DFT results

Compound	Symmetry	Method	Spectral width of the transparent region above the lowest plasmon frequency [eV]	Width of the energy window where the principal components of Re ε differ in sign [eV]	Chroma √(a*² + b*²)	L*	CIELAB a*	Colour coordinate b*
ScHf3N4	Pm-3m, #221	r2SCAN meta-GGA	0.15	0.00	14	97	-5	13